{"formula": "W₃TaS₄Se₄", "sg": "#25", "xc": "MS0", "near-Fermi-level density of states (DOS, window half-width ≈ 0.4 eV) [states/eV per atom]": 0.278}